PBEsol+SOC run on CuCr5Se8 in F-43m finished: density of states within about 0.4 eV of the Fermi level = 0.304 states/eV per atom, largest spin moment on one atom = 3.300 μB, largest orbital moment on one atom, in size = 0.011 μB
GAM run on Hf₂MnCdC in P4/mmm, #123 (remark: doubtful: a missing or small moment may come from starting with too little spin, or none) finished: density of states within about 0.4 eV of the Fermi level = 0.579 states/eV per atom
HSE06 hybrid DFT run on Ir₂Pd₂CoNi₃Si₄ in Pmm2, #25 finished: density of states within about 0.4 eV of the Fermi level = 0.332 states/eV per atom
rev-vdW-DF2 run on C14 ZrMn₂, ferromagnetic order finished: density of states within about 0.4 eV of the Fermi level = 1.321 states/eV per atom, spin polarisation near the Fermi level = 11.46 %, largest spin moment on one atom = 0.907 μB
rev-vdW-DF2 run on WMn₃Te₈ in R3̄m, #166 finished: density of states within about 0.4 eV of the Fermi level = 0.656 states/eV per atom, spin polarisation near the Fermi level = -5.52 %, largest spin moment on one atom = 2.997 μB
DFT (PBEsol) run on Y4Ir7Pb6 in Im-3m finished: density of states within about 0.4 eV of the Fermi level = 0.409 states/eV per atom
vdW-DF2 run on SnGe₆S₂Se₅ in C2/m, #12 finished: density of states within about 0.4 eV of the Fermi level = 0.047 states/eV per atom
r2SCAN meta-GGA run on UFeGa₅ in P4/mmm, #123 finished: density of states within about 0.4 eV of the Fermi level = 0.565 states/eV per atom, spin polarisation near the Fermi level = -26.56 %, largest spin moment on one atom = 2.300 μB
HSE06 hybrid DFT run on ZrTi₃Se₆Te₂ in P3m1, #156 finished: density of states within about 0.4 eV of the Fermi level = 0.218 states/eV per atom
AM05 run on Ti4CdAu in Pmmn finished: density of states within about 0.4 eV of the Fermi level = 0.912 states/eV per atom
r2SCAN meta-GGA run on Zr₅As₄ in P6₃/mcm, #193 finished: density of states within about 0.4 eV of the Fermi level = 0.525 states/eV per atom
DFT (PBEsol) run on Cd₃Hg₄S₃Se₄ in R3m, #160 (remark: doubtful) finished: density of states within about 0.4 eV of the Fermi level = 0.344 states/eV per atom